First-principles data

## Na<sub>2</sub>Ni<sub>3</sub>F<sub>8</sub> [C2/m, #12]
r2SCAN+U results
volume: 12.6 Å³ per atom